Calculated properties

tulameenite (FePt2Cu) by r2SCAN => magnetic moment 0.00 μB/atom